Calculated properties

PBEsol+DMFT gives cubic MgHfRuRh (F-43m, #216) a theoretical band gap of 0.0 eV.
HSE gives trigonal Sc2N (P-3m1, #164) (keeping the Sc2O lattice) a theoretical band gap of 0.0 eV.
DD-RSH-CAM predicts that orthorhombic Rb3K3OSe2 (Fmm2, #42) (keeping the Rb3K3OTe2 lattice) has a theoretical band gap of 2.8 eV.
GW (G0W0@r²SCAN) gives HfZr2TiO8 (P-42m) (-0.5% biaxial strain in the (100) plane) a theoretical band gap of 5.4 eV.
HSE predicts that Si2N2O (Cmc21) (-1.5% uniaxial strain along [001]) has a theoretical band gap of 6.7 eV.
sX-LDA gives Zn2Al3InO8 (R-3m) a theoretical band gap of 4.4 eV.
DD-RSH-CAM+SOC predicts that α-Zn2V2O7 has a theoretical band gap of 5.8 eV.
r²SCAN+rVV10 gives NiCuIn4 (P4/mmm) (on the lattice of NiAuIn4) a theoretical band gap of 0.0 eV.